Computed values

When a neutral Ar interstitial in Al2Ga3InN6 [P3m1] (36-atom supercell) is calculated with DFT (LDA), the theoretical largest energy gap near the Fermi level is 1.159 eV and the theoretical energy separation between the highest filled and lowest empty states is 1.159 eV. We ran DFT-PBEsol on ScOsGe [P-62m] and found that its volume per atom is 16 Å3/atom. When Li substituting for Te in α-O2Te [P4_12_12] (x_Li = 12.5%) is calculated with PBEsol+D3(BJ), the theoretical largest energy gap near the Fermi level is 0.587 eV and the theoretical energy separation between the highest filled and lowest empty states is 0.000 eV. In the lab, undoped O2Te (α, P41212) shows an optical gap of 3.75 eV. When Al substituting for Zn (site 2 of 2) in GaHf2Zn3 [Fmmm] (1 out of 18) is calculated with DFT (r2SCAN), the substitution energy E_sub is -0.3 eV. When NbNiTe5 [P2_1/m] is calculated with rVV10, the density of states N(E) averaged over approximately E_F ± 0.4 eV is 0.393 states/eV per atom. We ran mBEEF on GeMnSc (001) [I4/mmm] (6.7 Å thick film) and found that its theoretical bandgap energy is 0.0 eV. When Ca2Ir2O7 [I4_1/amd] is calculated with hybrid DFT (HSE06), the density of states N(E) averaged over approximately E_F ± 0.4 eV is 0.422 states/eV per atom. We ran DFT (r2SCAN) on Ba3S2Se2Sr3Te2 [P2/m] and found that its formation energy is -2.2 eV atom⁻¹.